Computed values

Compound	Space group	Theory	Remark	ΔE_mix vs. I212121 Sn2GeSi and I212121 Pb2GeSi [meV atom⁻¹]
Sn3PbGe2Si2	C2, monoclinic	HSE06	doubtful: it includes the strain energy of another functional's geometry	1.615